Simulation summary

compound  theory  Sc-Cl bond length in the first product (bond formed by the reaction) [angstrom]  MBO(Sc–Cl) for the new bond in the first product  Hirshfeld partial charge on the Sc atom of the first product [e]  distance between the newly bonded Al and C atoms in the second product [angstrom]  Al-C Mayer BO (bond formed, product 2)  Hirshfeld partial charge q(Al) in the second product [e]
gas-phase ligand exchange ScCp2Cl + AlCl3 → ScCpCl2 + AlCpCl2  ωB97X-D3(BJ)  2.30  1.04  0.54  2.19  2.18  0.46